First-principles data

* amorphous SiO$_2$ with 4.1 OH per 100 Å² of surface, reaction [C5H13O2Si]* + Ru(tmm)(CO)3 → [C5H13O2Si]Ru(tmm)(CO)2* + CO (Ru(tmm)(CO)3 = tricarbonyl(trimethylenemethane)ruthenium) at a full inhibitor layer of trimethoxy(propyl)silane (bound by Si(nPr)(OMe)3 + H* → SiC5H13O2* + CH4O; 2.8 per nm²), 1.45 nm² supercell: ωB97M-V//r2SCAN+rVV10 (remark: not checked against measurements; an unconfirmed saddle; one patch of a glass that a learned potential made; the slab has a lower form) E$_{TS}$ relative to the separated reactants 1.05 eV, reaction barrier from the adsorbed state 1.56 eV
* cubic Rh [Fm$\bar{3}$m, No. 225], I interstitial ($\mathrm{I_{i}}$), HI and H$_2$ partial pressures of 1 bar each, compound formation neglected: RPBE on rescaled r2SCAN geometries (remark: not checked against measurements; the small cell strains the interstitial, raising its energy) log10 of the equilibrium concentration of dissolved I in atoms per host atom at 100 °C -113.9, log10 of the equilibrium concentration of dissolved I in atoms per host atom at 400 °C -65.3, log10 of the equilibrium concentration of dissolved I in atoms per host atom at 800 °C -42.7
* P21/c monoclinic phase of ZrO$_2$ with Gd dopants at 6.25% of cation sites and charge-neutralizing O vacancies at 1.56% of sites, in-plane lattice fixed to the polar phase's (001) plane at 0% biaxial strain, most stable orientation of this phase, one Zr$_{30}$Gd$_2$O$_{63}$ special quasirandom structure: DFT (PBEsol) (remark: not checked against measurements) min(a$_{pc}$, b$_{pc}$, c$_{pc}$) 5.077 Å, b$_{pc}$ (a$_{pc}$ ≤ b$_{pc}$ ≤ c$_{pc}$) 5.262 Å, longest pseudocubic axis 5.323 Å
* SiC [P63mc], interstitial F at the C core of the basal 90° Shockley partial, 4H polytype, Burgers vector 1/3⟨1-100⟩, line along ⟨11-20⟩, glide plane (0001), core structure: glide set, with the single-period reconstruction, one defect per 12.3 Å of line: HSE06 on r2SCAN geometries (remark: the same calculation in r2SCAN missed its lab check in Si; the clean core has a lower form, which was corrected for; the core shifts or is rebuilt, so it depends on the defects' spacing) defect–dislocation interaction energy, attraction counted as positive, Fermi energy 0.51 eV above the valence band edge 5.53 eV, defect–dislocation interaction energy, attraction counted as positive, Fermi energy 2.61 eV above the valence band edge 1.59 eV